We ran r²SCAN on HSE06 geometries on In on the Hf site neighboring In on the Hf site in monoclinic hafnium oxide (P2_1/c, #14) (charge -1, spin 1/2, about C1 symmetry, nucleus: O with 1 Hf at 2.12 Å and 2 In at 2.19 to 2.27 Å, with the most spin) (remark: this charge is never the stable one) and found that its eQV_zz/h at the ¹⁷O nucleus is -12.5 MHz and its N↑ − N↓ in the atom's Voronoi cell is 0.748 electrons.